First-principles data

Within ωB97M-V//ωB97X-D3(BJ), the gas-phase dissociation TiMeF3⁻ → TiMeF2⁻ + F (remark: not checked against measurements; a ground state's spin is unsure) is found to have a D(0 K) of 6.43 eV.

Within r²SCAN+rVV10, a bilayer of α-In2Se3 (fourfold side down) with its upper layer shifted 5/6 of the cell's long diagonal from AbBcA AbBcA stacking (sites lettered from the bottom, anions in capitals, AbBcA BcCaB is at 1/3) (remark: not checked against measurements; rough, as the gap is nearly or fully closed; a layer's own planes slip at some shifts, so it may keep its form only by symmetry) is found to have an energy relative to AbBcA BcCaB stacking of 53.00 meV per unit cell, a spacing of the atomic planes bounding the van der Waals gap of 3.350 Å and a Δφ (electrostatic potential in vacuum, above minus below) of -2466.4 mV.

the reaction Rh(acac)3* → Rh(CH3C(O)CHC(CH2)O)(acac)2* + H* on Rh(111) precovered with 0.6 acac per nm² (1.57 nm² cell, acac: acetylacetonate) was studied in RPBE//rev-vdW-DF2 (remark: the reactant is unbound in this method, so this means little), where its ETS − EIS, with the adsorbed reactant as initial state equals 0.44 eV.

Within rev-vdW-DF2//r²SCAN+rVV10, the reaction [C2H3O2]* + Hf(MeCp)2Me2 → Me* + [C2H3O2]Hf(MeCp)2Me (Hf(MeCp)2Me2 = dimethylbis(methylcyclopentadienyl)hafnium) at a full inhibitor layer of acetic acid (bound by AcOH + OH* → C2H3O2* + H2O; 3.4 per nm²) on a-SiO2 with a surface OH coverage of 4.1 per nm² (1.45 nm² cell) (remark: not checked against measurements; one patch of a glass that a learned potential made; the separated products may be too high; the slab has a lower form) is found to have a reaction energy between isolated reactants and isolated products of -0.44 eV.

the gas-phase dissociation CH2F2 → CHF2 + H was studied in PBE0-D3(BJ)//ωB97X-D3(BJ) (remark: not checked against measurements), where its bond dissociation energy D_0 equals 4.11 eV.

Within DFT (PBEsol), a kink in the [1-11]-oriented step on the (110) surface of Mo (space group Im-3m, #229) (unreconstructed, from the vicinal (13 11 -4) surface with kinks 9.0 Å apart and terraces 9.2 Å wide, for the Mo atom with 9 neighbours within 3.25 Å) is found to have a z − z_bulk (z along the outward normal of the vicinal surface) of -0.17 Å, a mean bond-length relaxation (d − d_bulk)/d_bulk of -1.9 % and an εd − EF (occupied states only) of -2.33 eV.

the Ruddlesden-Popper phase Sr3Ti2O7 ((001) film at +1% biaxial strain, space group I4/mmm) was studied in DFT (LDA) (remark: not checked against measurements; its symmetry isn't settled), where its energy cost of straining the stress-free cell equals 31.0 meV per formula unit and its avg. in-plane stress (tensile +, compressive −) equals 3.2 GPa.

Within r²SCAN+rVV10 with PBEsol's Born charges and ε∞, a (110) superlattice of rutile TiO2 and ZrO2 (1 and 1 cation planes in turn, stress-free, space group Pc, the ideal rutile cell's axes a ≤ b, single domain at 0 K and fixed strain) (remark: this method missed its lab check; the cell is polar, so this may be a frozen ferroelectric's response; undoped rutile TiO2 comes out much too soft) is found to have an average static dielectric constant of 60.9, an out-of-plane εs of 52.1, a static εr (E ∥ a) of 42.1, a static dielectric tensor component εbb of 42.1 and a c-axis static dielectric constant of 98.3.

gaseous SiCl4 (name: silicon tetrachloride) was studied in PBE0-D3(BJ)//ωB97X-D3(BJ), where its vertical ionisation energy (VIE) equals 11.45 eV and its IE_ad equals 11.19 eV.

Within LAK on r²SCAN geometries, an O atom (bonded to 3 Ga; 2.91 Å from the defect) at interstitial H (charge -1; as H on metal; nearest metals Ga at 1.6 Å, Ga at 2.5 Å, Ga at 2.6 Å, Ga at 2.8 Å and Ga at 3.7 Å) in am-Ga2O3 (remark: such values missed their lab check; a learned potential made the glass; usually not the lowest form at this charge; includes a lasting rearrangement of the glass) is found to have a ¹⁷O C_Q of 6.39 MHz.

A Rh interstitial in 4H-SiC (net spin 1 μB at charge 0 and 0 μB at charge -1) was studied in hybrid DFT (HSE06) (remark: such values missed their lab check), where its luminescence band width at 0 K for capture of an electron by the defect with charge 0 equals 0.28 eV.

Within DD-RSH-CAM, a Ca atom occupying a Ta lattice site in B-Ta2O5 (space group C2/c, #15) (remark: a further charge may be stable) is found to have a maximum stable charge state of 0.00 e and a minimum stable charge q_min of -3 e.

cleavage of SiH3CH2CHCH2* into CH2CHCH2* and SiH3* on δ-Ni2Si(100) terminated by Ni (axis convention b < a < c) was studied in harmonic transition-state theory on RPBE//rev-vdW-DF2 (remark: the barrier may be too low, as DFT didn't follow the whole path; it probably has a faster way to split), where its 200 °C forward rate constant, log10(k/s⁻¹) equals -0.7, its 300 °C forward rate constant, log10(k/s⁻¹) equals 1.7, its 400 °C forward rate constant, log10(k/s⁻¹) equals 3.5, its log10 of the reverse rate coefficient in s⁻¹ per surface site at 300 °C, for unit coverages of the reacting species equals 0.2 and its log10 of the reaction probability per incident gas molecule at 300 °C equals -3.4.

Within r²SCAN with HSE06 band edges, interstitial K in ZrO2 (space group P42/nmc) (remark: a lower state may be missing; the carriers may be the host's own) is found to have a zero-phonon line (ZPL) for hole capture at q = 0 of 4.86 eV, a structural relaxation energy after a defect of charge 0 captures a hole of 0.45 eV, a ⟨ħω⟩ (h⁺ capture, initial q = 0) of 77 meV, a lower bound on the Huang–Rhys factor S for hole capture in charge state 0 of 5.8, a classical hole capture barrier (q = 0) of 10.84 eV and a full width at half maximum of the emission band at room temperature for hole capture at charge 0 of 0.46 eV.

Within DFT (LDA), rutile TiO2 with 1 Al for Ti and 1 Ta for Ti in 8 formula units (lowest arrangement found, (101) film clamped to the lattice of IrO2, space group P1, the ideal rutile cell's axes) (remark: the same calculation in PBEsol on the r2SCAN+rVV10 structure missed its lab check; for one orientation of the dopants) is found to have an aa component of the electronic dielectric tensor of 6.75, an ε∞ along b of 6.51 and a clamped-ion dielectric constant in the c direction of 7.57.

the gas-phase dissociative ionization e⁻ + TaFCl4 → TaFCl3 + Cl⁺ + 2 e⁻ was studied in PBE0-D3(BJ)//ωB97X-D3(BJ) (remark: not checked against measurements), where its thermodynamic threshold (T = 0 K) equals 16.80 eV.

In-doped wurtzite Al0.67Sc0.33N with In on 4.17% of cation sites (stress-free, one quasi-random Al30Sc16In2N48 cell, lowest unconstrained path found for polarization reversal in 48 formula units) was studied in DFT (PBEsol) (remark: not checked against measurements), where its energy barrier to polarisation reversal, ΔEb equals 64.0 meV per formula unit.

Within hybrid DFT (HSE06), polar orthorhombic (Pca21) ZrO2 with Sb on 18.8% of the cation sites and compensating vacancies on 4.69% of the O sites (stress-free, one quasi-random Zr26Sb6O61 cell) (remark: not checked against measurements; uncertain, as one strain is very soft) is found to have an isotropic aggregate bulk modulus, (KV + KR)/2 of 117 GPa and a Hill average of the shear modulus, μH of 67 GPa.

H2SO4-mediated Si–O bond hydrolysis in SiF3–OSiH3 (SiO2 cluster model) in water (3 further explicit waters, etchant at 1 mol/L, its parts already together, associative path) was studied in ωB97M-V/SMD//B3LYP-D4 (remark: this method missed its lab check), where its gas-phase electronic contribution to ΔG‡ at 25 °C equals 2.6 kJ mol⁻¹, its continuum solvation component of the Gibbs free energy barrier at 25 °C equals -13.3 kJ mol⁻¹, its zero-point component ΔE_ZPE of the Gibbs activation energy at 25 °C equals -0.5 kJ mol⁻¹, its thermal enthalpy correction to ΔG‡ (excluding ZPE) at 25 °C equals -2.5 kJ mol⁻¹ and its entropic barrier −TΔS‡ at 25 °C equals 59.5 kJ mol⁻¹.

Within RPBE, the Ta-terminated rock-salt TaN(111) / Si-terminated fluorite CoSi2(111) junction (listed from the bottom up, matched at 13:9 surface cells, strained by up to 0.3%, each crystal's close-packed rows turned from the last one's by 14°) (remark: the same calculation in r2SCAN missed its lab check; an idealized interface) is found to have a work of adhesion between TaN (bottom) and CoSi2 (top) of 3.41 J/m^2.

A surface O atom (bonded to 3 Hf, and to Mo of the adsorbate; 1.5 Å below the adsorbate-free surface's top heavy atom) beside the adsorbed product of the step O-MoO2Cl* + H2O → O-MoO2(OH)* + HCl (earlier: MoO2Cl2 binds at O-H and loses Cl as HCl) on hydroxylated monoclinic HfO2(-111), with 2.3 terminal OH and 2.3 bridging OH per nm² (coverage 0.76 per nm²) was studied in PBEsol ΔSCF on r²SCAN+rVV10 geometries (remark: its lab check passed, but had no case like this; the product may have lower forms), where its O 1s BE (vs. E_vac of the adsorbate-free surface, one-point calibration to experiment) equals 535.40 eV and its O 1s CLS relative to the substrate component equals 0.05 eV.

Ti-doped SnO2 (P42/mnm, 6.25% of Sn sites substituted, 1.7×10²¹ cm⁻³) (periodic array of neutral dopants, at the undoped r2SCAN lattice, no spin-orbit coupling) was studied in DFT (r2SCAN) (remark: not checked against measurements), where its mean energy of the third-lowest Ti d level in the conduction band (above the valence band edge) equals 5.27 eV, its bottom of the third-lowest Ti d level in the conduction band (above the valence band edge) equals 4.78 eV, its top of the third-lowest Ti d level in the conduction band (above the valence band edge) equals 5.92 eV, its filling of the third-lowest Ti d level in the conduction band equals 0.0 % and its share on Ti of the third-lowest Ti d level in the conduction band equals 39 %.

Within ωB97M(2)//PBE0-D3(BJ), the gas-phase reaction Ge(NEt2)4 → GeH(NEt2)3 + EtN=CHMe (remark: not checked against measurements) is found to have a ΔH(298 K) of reaction of 94.7 kJ mol⁻¹.

the reaction 1/3 [CuCl]3(g) → Cu(s) + 1/2 Cl2(g) was studied in RPBE//rev-vdW-DF2 (remark: this method missed its lab check, putting depositions too far uphill), where its ZPE-uncorrected reaction energy (electronic energies only) equals 0.90 eV, its free energy change of the reaction at 200 °C, 1 bar of each gas equals 0.86 eV, its free energy change of the reaction at 300 °C, 1 bar of each gas equals 0.85 eV and its free energy change of the reaction at 400 °C, 1 bar of each gas equals 0.85 eV.